According to HISS, a defect pair of a vacancy on the Ge sublattice and a P substitutional on Ge (VGe–PGe) in zinc-blende Si0.5Ge0.5 [F-43m] (ordered alloy, total magnetic moment 1 μB for q = 0 and 0 μB for q = -1) (remark: the same atoms are lower as another defect; it has rearranged away from the named sites) has an offset ΔQ of the potential energy curve minima for charge states 0 and -1 of 6.62 amu^½ Å and a maximum atomic displacement between charge states 0 and -1 of 0.66 Å.

According to HISS, a defect pair of a vacancy on the C sublattice and a S substitutional on C (VC–SC) in 4H-SiC (on a hexagonal C lattice site and a quasi-cubic C lattice site, respectively, total spin moment 1 μB in the +3 charge state and 0 μB in the +2 charge state) (remark: the pair isn't bound at some charges) has an offset ΔQ of the potential energy curve minima for charge states +3 and +2 of 1.62 amu^½ Å and a maximum atomic displacement between charge states +3 and +2 of 0.16 Å.

At the DD-r2SCAN level, a Si substitutional on Hf (SiHf) in ferroelectric orthorhombic HfO2 (net spin moment: 1 μB for charge +1, 0 μB for charge 0) shows an offset ΔQ of the potential energy curve minima for charge states +1 and 0 of 4.44 amu^½ Å and a maximum atomic displacement between charge states +1 and 0 of 0.37 Å.

According to DFT-HSE06, interstitial O near the interface of amorphous HfO2 on amorphous InGaZnO4 (3.2 Å into the amorphous HfO2 from interface 2, bonded to 1 Hf + 1 O at charge +2, bonded to 1 Ga + 2 In + 1 Zn at charge -2) (remark: one site in one model; a metastable level; not converged with the cell's size; its depth differs with its charge; this method missed its lab check; includes rebonding) has a total mass-weighted displacement, +2/+1 of 14.9 amu^½ Å.

At the DFT-HSE06 level, antisite Ga on the Sb sublattice (GaSb) in zinc-blende GaSb [F-43m] (net spin moment: 0 μB for charge 0, 1 μB for charge -1) (remark: the spin is unsure; depends on the cell's size) shows an offset ΔQ of the potential energy curve minima for charge states 0 and -1 of 1.04 amu^½ Å and a maximum atomic displacement between charge states 0 and -1 of 0.04 Å.

According to HISS, Mg on Zn's site next to a vacancy of In in InGaZnO4 [P2/m] (with its cations ordered, on the In site with 6 O neighbours at a mean 2.19 Å, net spin 1 μB at charge -2 and 0 μB at charge -3) (remark: the same atoms are lower as another defect; the pair isn't bound at some charges) has an offset ΔQ of the potential energy curve minima for charge states -2 and -3 of 3.06 amu^½ Å and a maximum atomic displacement between charge states -2 and -3 of 0.17 Å.

At the DFT-HSE06 level, a Sb substitutional on In (SbIn) in zinc-blende InP [F-43m] (net spin moment: 0 μB for charge +2, 1 μB for charge +1) shows an offset ΔQ of the potential energy curve minima for charge states +2 and +1 of 1.87 amu^½ Å and a maximum atomic displacement between charge states +2 and +1 of 0.11 Å.

At the DFT-r2SCAN level, an In substitutional on Al (InAl) in α-Al2O3 [R-3c] (net spin moment: 1 μB for charge +1, 0 μB for charge 0) (remark: one charge would lose its carrier to a band; depends on the cell's size) shows an offset ΔQ of the potential energy curve minima for charge states +1 and 0 of 0.39 amu^½ Å and a maximum atomic displacement between charge states +1 and 0 of 0.03 Å.

At the DFT-HSE06 level, a P substitutional on Se (PSe) in 2H-WSe2 (net spin moment: 1 μB for charge 0, 0 μB for charge -1) shows an offset ΔQ of the potential energy curve minima for charge states 0 and -1 of 1.02 amu^½ Å and a maximum atomic displacement between charge states 0 and -1 of 0.04 Å.

At the HISS level, a defect pair of a H interstitial and a Ge substitutional on Si (H_i–Ge_Si) in beta-Si3N4 [P63/m] (net spin moment: 1 μB for charge 0, 0 μB for charge -1) (remark: it has rearranged away from the named sites; one charge is never the lowest (negative U)) shows an offset ΔQ of the potential energy curve minima for charge states 0 and -1 of 2.64 amu^½ Å and a maximum atomic displacement between charge states 0 and -1 of 0.29 Å.

According to DFT-HSE06, interstitial H near the interface of HfO2/SiO2 on Si(001) (model 2) (0.6 Å into the Si from interface 4, the lower (001) face of Si against SiO2, bonded to 1 O at charge +1, bonded to 1 Hf + 1 Si at charge -1) (remark: one site in one model; its depth differs with its charge; this method missed its lab check; includes rebonding) has a total mass-weighted displacement, +1/-1 of 18.5 amu^½ Å.

According to HISS, Pt on Al's site in wurtzite AlN [P63mc] (net spin 1 μB at charge -2 and 0 μB at charge -3) has an offset ΔQ of the potential energy curve minima for charge states -2 and -3 of 6.06 amu^½ Å and a maximum atomic displacement between charge states -2 and -3 of 0.40 Å.

At the DFT-HSE06 level, a Se substitutional on O (SeO) in wurtzite ZnO (net spin moment: 1 μB for charge +1, 0 μB for charge 0) shows an offset ΔQ of the potential energy curve minima for charge states +1 and 0 of 2.24 amu^½ Å and a maximum atomic displacement between charge states +1 and 0 of 0.17 Å.

At the DD-r2SCAN level, Ir on C's site in C [Fd-3m] (net spin 0 μB at charge +1 and 1 μB at charge 0) shows an offset ΔQ of the potential energy curve minima for charge states +1 and 0 of 1.75 amu^½ Å and a maximum atomic displacement between charge states +1 and 0 of 0.13 Å.

According to DD-r2SCAN, a vanadium substitutional on Ti in anatase TiO2 [I41/amd] (net spin moment: 1 μB for charge 0, 2 μB for charge -1) has an offset ΔQ of the potential energy curve minima for charge states 0 and -1 of 1.55 amu^½ Å and a maximum atomic displacement between charge states 0 and -1 of 0.11 Å.

According to DFT-HSE06, interstitial C near the interface of SiO2 on 4H-SiC(11-20) (4.6 Å into the amorphous SiO2 from interface 2, bonded to 1 O + 1 Si at charge +2, bonded to 1 O + 2 Si at charge -2) (remark: one site in one model; includes a wider rearrangement of the stack; its rebonding leaves an atom further out short of a bond; not converged with the cell's size; this method missed its lab check; includes rebonding) has a total mass-weighted displacement, +2/0 of 10.2 amu^½ Å.

At the HISS level, a Re substitutional on In (ReIn) in bixbyite In2O3 (In sublattice position coordinated by 6 O atoms, mean separation 2.19 Å, total spin magnetization 0 μB (charge state +4), 1 μB (charge state +3)) shows an offset ΔQ of the potential energy curve minima for charge states +4 and +3 of 1.83 amu^½ Å and a maximum atomic displacement between charge states +4 and +3 of 0.10 Å.

At the DFT-HSE06 level, an Ir substitutional on Zr (IrZr) in monoclinic ZrO2 (net spin moment: 1 μB for charge -4, 0 μB for charge -5) (remark: it has rearranged away from the named sites; one charge is never the lowest (negative U)) shows an offset ΔQ of the potential energy curve minima for charge states -4 and -5 of 3.49 amu^½ Å and a maximum atomic displacement between charge states -4 and -5 of 0.17 Å.

According to DD-r2SCAN, a defect pair of a N interstitial and a substitutional Sn dopant (N_i–Sn_Si) in diamond cubic Si [Fd-3m] (net spin moment: 0 μB for charge +1, 1 μB for charge 0) has an offset ΔQ of the potential energy curve minima for charge states +1 and 0 of 1.52 amu^½ Å and a maximum atomic displacement between charge states +1 and 0 of 0.07 Å.

According to DFT-HSE06, a vanadium substitutional on Y in cubic Y2O3 (Y sublattice position coordinated by 6 O atoms, mean separation 2.28 Å, total spin magnetization 1 μB (charge state +1), 2 μB (charge state 0)) has an offset ΔQ of the potential energy curve minima for charge states +1 and 0 of 1.60 amu^½ Å and a maximum atomic displacement between charge states +1 and 0 of 0.19 Å.

According to DFT-r2SCAN, Mn on Si's site in Si2N2O [Cmc21] (net spin 2 μB at charge +1 and 3 μB at charge 0) has an offset ΔQ of the potential energy curve minima for charge states +1 and 0 of 1.70 amu^½ Å and a maximum atomic displacement between charge states +1 and 0 of 0.27 Å.

At the HISS level, a C substitutional on N (CN) in h-BN [P63/mmc] (net spin moment: 1 μB for charge 0, 0 μB for charge -1) shows an offset ΔQ of the potential energy curve minima for charge states 0 and -1 of 0.47 amu^½ Å and a maximum atomic displacement between charge states 0 and -1 of 0.06 Å.

At the DFT-HSE06 level, an As vacancy near the interface of HfO2 on In-terminated InAs(001) (5.0 Å into the InAs from interface 1, the upper cation-terminated (001) face of InAs against HfO2, at a site bonded to 4 In) (remark: one site in one model; this method missed its lab check; includes rebonding) shows a total mass-weighted displacement, +3/+1 of 19.4 amu^½ Å.

At the DFT-HSE06 level, an As vacancy near the heterointerface of Al0.25Ga0.75As grown pseudomorphically on GaAs(001) (d = 0.7 Å from interface 1 into GaAs, NN: 4 Ga) (remark: one site in one model; one charge is only metastable; this method missed its lab check) shows a total mass-weighted displacement, +3/+1 of 14.6 amu^½ Å.